Simulation summary

compound; symmetry; case; method; result
AlCo2RuC; P4/mmm, tetragonal; -; GGA-PBEsol; cell volume per atom 10.9 Å³/atom
Sn4Pt3RhLa2; P-4m2, tetragonal; at 2 GPa; GGA-PBEsol; cell volume per atom 21.6 Å³/atom
Li4OBr2; I4/mmm, tetragonal; (110)-plane biaxial strain: +2%; AM05; "E_strained − E_unstrained 2.730 meV per atom; mean in-plane stress (negative in compression) 1.375 GPa"
W2MoSe6; P-6m2; -1.5% biaxial strain in the (0001) plane; r2SCAN+D3(BJ); "hole effective mass mh* harmonically averaged over directions 1.014 m_e; E_strained − E_unstrained 7.222 meV per atom; mean in-plane stress (negative in compression) -3.647 GPa"